DFT results

FePt3Ni4 (space group Immm) by EAM (force field) (remark: without LO-TO splitting) => top optical phonon 264 cm-1
Ga5InAs6 (space group #115), zinc at the gallium position (site 3 of 3), sublattice concentration 1/20 by r²SCAN+D3(BJ)-ATM (remark: doubtful: it includes the strain energy of another functional's geometry) => substitution energy 0.70 eV
neodymium(III) nitride(1 1 0) (space group #225), film 3.5 angstroms in thickness by HSE06 hybrid DFT (remark: doubtful) => electron affinity 1.31 eV
Ni5Pd4 (space group #139) by MEAM (force field) => volume 12.8 Å³/atom